DFT results

## intermetallic BaGa4Al3 (P4/mmm, tetragonal)
DFT (r2SCAN) results
DOS within ~0.2 eV of EF: 0.260 states/eV per atom

## Rb2NaBaF6 (Fm-3m)
DFT (r2SCAN) results
remark: doubtful: the average over energy may be far from the value at the Fermi level itself, and can even change the other way
DOS within ~0.2 eV of EF: 1.252 states/eV per atom

## TaW2S2Se4 (P3m1, trigonal)
optB88-vdW results
DOS within ~0.2 eV of EF: 0.477 states/eV per atom

## intermetallic FeCd2 (Cmcm, orthorhombic)
rMS-RPBEl results
DOS within ~0.2 eV of EF: 0.458 states/eV per atom
spin polarisation near the Fermi level: -34.25 %
largest local magnetic moment (spin contribution): 2.803 μB